Simulation summary

| formula | symmetry | case | method | result |
|---|---|---|---|---|
| cubic Nb6MnAl | No. 200 | Cr-on-Mn substitution, 1 in 4 | HSE06 hybrid DFT | average DOS within approximately ±0.4 eV of the Fermi level 0.502 states/eV per atom |
| CoPt5 | P-62m | (10-10) surface, 16.4 Å film | r2SCAN meta-GGA | calculated band-gap energy 0.00 eV |
| tetragonal FrNa2SbS4 | No. 121 | P-on-Sb substitution, 1 in 4 | PET-MAD-S 1.6 (machine-learned potential) | ΔE_sub -0.59 eV |
| tetragonal Ni4Cu | No. 139 | - | MACE-MPA-0 (machine-learned potential) | modulus of rigidity (Hill average) 82.32 GPa; Young's modulus (Voigt–Reuss–Hill average) 215.5 GPa; single-crystal elastic constant C11 330.3 GPa; single-crystal elastic constant C12 76.95 GPa; single-crystal elastic constant C13 157.1 GPa; single-crystal elastic constant C33 248.8 GPa |